{"compound": "monoclinic KSc3O5", "space_group": "P21/m", "system": "(21-2)-oriented surface", "method": "r²SCAN+rVV10", "surface energy [J/m²]": 0.97}
{"compound": "triclinic AuCd16Ge8Si8P31", "space_group": "P1", "system": "(01-1)-oriented surface", "method": "r2SCAN", "remark": "may be polar", "surface energy [J/m²]": 0.79}
{"compound": "monoclinic BiMg6RhSn10O30", "space_group": "Cm", "system": "(130)-oriented surface", "method": "r2SCAN", "surface energy [J/m²]": 0.89}
{"compound": "monoclinic Zr2TaC2", "space_group": "C2/c", "system": "(010)-oriented surface", "method": "r2SCAN", "surface energy [J/m²]": 2.56}
{"compound": "rhombohedral Ti8C3N4", "space_group": "R-3m", "system": "(01-12)-oriented surface", "method": "PBEsol", "surface energy [J/m²]": 1.80}
{"compound": "K2PbSnBr2Cl4", "space_group": "P1", "system": "(11-1) surface", "method": "r²SCAN+rVV10", "surface energy [J/m²]": 0.25}
{"compound": "tetragonal BaRuSi", "space_group": "P4/nmm", "system": "(001)-oriented surface", "method": "r2SCAN", "surface energy [J/m²]": 0.17}
{"compound": "orthorhombic Ti6TaSnO", "space_group": "Pmn21", "system": "(100)-oriented surface", "method": "r2SCAN", "surface energy [J/m²]": 2.00}
{"compound": "Zn3BeO4", "space_group": "Pmn21", "system": "(230) surface", "method": "r2SCAN", "surface energy [J/m²]": 1.21}
{"compound": "wurtzite BeTe", "system": "(11-20)-oriented surface", "method": "r2SCAN", "surface energy [J/m²]": 0.40}
{"compound": "orthorhombic CuV2O6", "space_group": "Pbam", "system": "(100)-oriented surface", "method": "r²SCAN+U+rVV10", "surface energy [J/m²]": 0.30}
{"compound": "cubic RbTaO3", "space_group": "Pm-3m", "system": "(310)-oriented surface", "method": "r2SCAN", "surface energy [J/m²]": 0.76}